Relaxed structures from a DFT study of the aqueous cleavage of the Si-O bond of SiH(GeH3)2-OH (a cluster model of SiGe) by H3PO4; 3 further explicit waters

They can include metastable forms and fragments. Learned potentials proposed many of the starting structures.

The reactants' complex (2 Ge, 17 H, 8 O, 1 P and 1 Si atoms, singlet), relaxed in B3LYP-D4 in a continuum of water:
29
pbc="F F F"
Ge -1.599 1.962 -1.955
Si -2.883 1.215 -0.071
Ge -2.273 2.419 1.908
O -2.718 -0.433 0.154
O -0.71 -1.191 1.74
P 0.585 -1.231 1.011
O 0.96 0.211 0.515
O 1.731 -1.772 1.937
O 0.612 -2.189 -0.234
O 3.207 0.311 -0.763
O -1.4 -1.847 -1.825
O 4.109 -1.828 0.781
H -2.078 3.361 -2.402
H -0.094 2.059 -1.635
H -1.762 1.002 -3.157
H -4.321 1.446 -0.376
H -2.647 3.908 1.747
H -0.756 2.334 2.169
H -3.007 1.87 3.15
H -2.018 -0.729 0.8
H 3.131 0.073 -1.701
H 1.816 0.279 -0.035
H 2.648 -1.82 1.525
H 3.658 -0.452 -0.335
H -0.146 -2.051 -0.905
H -1.998 -1.353 -1.214
H -1.217 -1.225 -2.548
H 4.861 -1.657 1.371
H 4.31 -2.674 0.347

The products' complex (2 Ge, 17 H, 8 O, 1 P and 1 Si atoms, singlet), relaxed in B3LYP-D4 in a continuum of water:
29
pbc="F F F"
Ge 0.233 2.742 -1.06
Si 1.465 0.704 -1.288
Ge 2.936 0.31 0.558
O 1.372 -3.324 1.29
O -1.969 -1.371 -1.607
P -0.726 -1.299 -0.673
O -0.94 -0.571 0.615
O -0.33 -2.797 -0.527
O 0.42 -0.609 -1.51
O -3.278 0.805 -1.854
O 0.274 -1.454 2.904
O -2.875 1.364 0.762
H 1.181 3.922 -1.359
H -0.942 2.79 -2.057
H -0.313 2.912 0.369
H 2.24 0.725 -2.552
H 3.445 -1.145 0.557
H 2.242 0.597 1.902
H 4.15 1.254 0.428
H 2.258 -3.032 1.022
H -2.487 -0.488 -1.75
H 0.921 -0.783 3.173
H 0.39 -3.018 0.183
H -3.201 1.139 -0.92
H -2.785 1.445 -2.391
H 1.081 -2.669 1.98
H -0.186 -1.06 2.124
H -2.428 2.215 0.891
H -2.149 0.695 0.789

An intermediate (2 Ge, 17 H, 8 O, 1 P and 1 Si atoms, singlet), relaxed in B3LYP-D4 in a continuum of water:
29
pbc="F F F"
Ge 1.688 -0.996 -1.547
Si 0.739 0.354 0.175
Ge 2.224 1.763 1.401
O 0.932 2.219 -1.401
O 0.212 -2.57 3.095
P -0.403 -1.204 2.575
O -0.05 -0.083 3.644
O -1.871 -1.222 2.397
O 0.452 -0.96 1.316
O -3.295 -0.575 0.139
O -1.057 1.591 -3.115
O -2.1 -0.801 -2.31
H 2.919 -1.729 -0.971
H 0.682 -2.079 -2
H 2.132 -0.195 -2.784
H -0.64 0.849 0.006
H 1.533 3.078 1.82
H 2.714 1.05 2.683
H 3.458 2.123 0.55
H 1.771 2.242 -1.887
H -0.25 -2.961 3.858
H 0.901 0.05 3.815
H -2.498 -0.746 -1.404
H -1.381 -1.446 -2.228
H -2.764 -0.817 0.935
H -0.769 1.457 -4.031
H 0.238 2.023 -2.087
H -4.087 -1.131 0.188
H -1.429 0.716 -2.831

A reactant or product on its own (2 Ge, 9 H, 4 O, 1 P and 1 Si atoms, singlet), relaxed in B3LYP-D4 in a continuum of water:
17
pbc="F F F"
O -0.932 -0.028 3.35
P -0.314 -0.488 2.098
O -1.295 -1.117 1.022
O 0.787 -1.58 2.422
O 0.372 0.637 1.266
Si 0.66 1.022 -0.371
Ge -1.338 1.958 -1.288
Ge 1.425 -0.951 -1.495
H -1.831 -1.87 1.327
H 1.253 -1.958 1.653
H 1.737 2.036 -0.286
H -1.033 2.533 -2.685
H -1.866 3.09 -0.384
H -2.425 0.876 -1.421
H 2.387 -0.567 -2.636
H 2.173 -1.852 -0.489
H 0.242 -1.741 -2.083
